First-principles data

an unsupported orthorhombic TiO2(001) film (α-PbO2 type, Pbcn, 2 cation layers) (indexed on a 4.5 × 5.5 × 4.9 Å cell, bare) was studied in r²SCAN+rVV10 (remark: this method missed its lab check; the film left that phase as it relaxed, and what it became depends on the search), where its (d_1,2 − d_bulk)/d_bulk for cation planes numbered from the surface (mean over both sides of the slab) equals -7.5 %. an m-Hf0.5Zr0.5O2 (110) slab in vacuum (P21/c, 10 cation layers) (Hf and Zr in alternate planes, bare) was studied in r²SCAN+rVV10 (remark: this method missed its lab check), where its interlayer relaxation between cation layers 1 and 2 relative to the bulk (numbered from the surface with the higher vacuum level) equals -16.6 %, its interlayer relaxation between cation layers 2 and 3 relative to the bulk (numbered from the surface with the higher vacuum level) equals 7.2 %, its interlayer relaxation between cation layers 3 and 4 relative to the bulk (numbered from the surface with the higher vacuum level) equals -4.7 %, its interlayer relaxation between cation layers 4 and 5 relative to the bulk (numbered from the surface with the higher vacuum level) equals 1.8 %, its interlayer relaxation between cation layers 5 and 6 relative to the bulk (numbered from the surface with the higher vacuum level) equals -2.0 % and its interlayer relaxation between cation layers 6 and 7 relative to the bulk (numbered from the surface with the higher vacuum level) equals 1.8 %. Within r²SCAN+rVV10, an m-ZrO2 (001) slab in vacuum (P21/c, 4 cation layers) (with 2 H2O taken up on each face per 27 Å² cell) (remark: not checked against measurements) is found to have a (d_1,2 − d_bulk)/d_bulk for cation planes numbered from the surface (mean over both sides of the slab) of 1.2 % and a (d_2,3 − d_bulk)/d_bulk for cation planes numbered from the surface (mean over both sides of the slab) of 0.3 %. Within r²SCAN+rVV10, an m-HfO2 (001) slab in vacuum (P21/c, 6 cation layers) (with 1 × (3 O replaced by 2 N) on each face per 26 Å² cell) (remark: not checked against measurements) is found to have a (d_1,2 − d_bulk)/d_bulk for cation planes numbered from the surface (mean over both sides of the slab) of -7.1 %, a (d_2,3 − d_bulk)/d_bulk for cation planes numbered from the surface (mean over both sides of the slab) of 0.3 % and a (d_3,4 − d_bulk)/d_bulk for cation planes numbered from the surface (mean over both sides of the slab) of 1.1 %. Within r²SCAN+rVV10, a free-standing (100) film of 8 cation layers cut from rock salt (Fm-3m) MgO (in-plane lattice relaxed, with areas as cut, bare) (remark: this method missed its lab check) is found to have a (d_1,2 − d_bulk)/d_bulk for cation planes numbered from the surface (mean over both sides of the slab) of -0.4 %, a (d_2,3 − d_bulk)/d_bulk for cation planes numbered from the surface (mean over both sides of the slab) of 0.8 %, a (d_3,4 − d_bulk)/d_bulk for cation planes numbered from the surface (mean over both sides of the slab) of 0.5 % and a (d_4,5 − d_bulk)/d_bulk for cation planes numbered from the surface (mean over both sides of the slab) of 0.6 %. Within r²SCAN+rVV10, a free-standing (10-10) film of 6 cation layers cut from wurtzite (P63mc) ZnO (2×1 cell, with 2 HCl taken up on each face per 34 Å² cell) (remark: not checked against measurements) is found to have a (d_1,2 − d_bulk)/d_bulk for cation planes numbered from the surface (mean over both sides of the slab) of 3.7 %, a (d_2,3 − d_bulk)/d_bulk for cation planes numbered from the surface (mean over both sides of the slab) of 0.4 % and a (d_3,4 − d_bulk)/d_bulk for cation planes numbered from the surface (mean over both sides of the slab) of 0.1 %. Within r²SCAN+rVV10, the 12-cation-layer α-Al2O3(10-10) slab (corundum, R-3c) in vacuum (indexed on a 4.8 × 4.8 × 13.0 Å cell, with 3 H2O taken up on each face per 62 Å² cell) (remark: not checked against measurements) is found to have a (d_1,2 − d_bulk)/d_bulk for cation planes numbered from the surface (mean over both sides of the slab) of 3.7 %, a (d_2,3 − d_bulk)/d_bulk for cation planes numbered from the surface (mean over both sides of the slab) of 0.9 %, a (d_3,4 − d_bulk)/d_bulk for cation planes numbered from the surface (mean over both sides of the slab) of 0.0 %, a (d_4,5 − d_bulk)/d_bulk for cation planes numbered from the surface (mean over both sides of the slab) of -0.1 %, a (d_5,6 − d_bulk)/d_bulk for cation planes numbered from the surface (mean over both sides of the slab) of 0.0 % and a (d_6,7 − d_bulk)/d_bulk for cation planes numbered from the surface (mean over both sides of the slab) of 0.1 %. Within r²SCAN+rVV10, a freestanding (110)-oriented film of rocksalt AlN (Fm-3m, 3 cation layers thick) (bare) (remark: this method missed its lab check) is found to have a (d_1,2 − d_bulk)/d_bulk for cation planes numbered from the surface (mean over both sides of the slab) of -5.9 %. the 6-cation-layer α-Ga2O3(11-20) slab (corundum, R-3c) in vacuum (indexed on a 5.0 × 5.0 × 13.4 Å cell, bare) was studied in r²SCAN+rVV10 (remark: this method missed its lab check), where its (d_1,2 − d_bulk)/d_bulk for cation planes numbered from the surface (mean over both sides of the slab) equals 3.4 %, its (d_2,3 − d_bulk)/d_bulk for cation planes numbered from the surface (mean over both sides of the slab) equals 0.2 % and its (d_3,4 − d_bulk)/d_bulk for cation planes numbered from the surface (mean over both sides of the slab) equals 0.2 %. Within r²SCAN+rVV10, a free-standing (100) film of 7 cation layers cut from cubic (fluorite, Fm-3m) CeO2 (bare) (remark: this method missed its lab check) is found to have a (d_1,2 − d_bulk)/d_bulk for cation planes numbered from the surface (mean over both sides of the slab) of 1.2 %, a (d_2,3 − d_bulk)/d_bulk for cation planes numbered from the surface (mean over both sides of the slab) of 0.3 % and a (d_3,4 − d_bulk)/d_bulk for cation planes numbered from the surface (mean over both sides of the slab) of 0.1 %.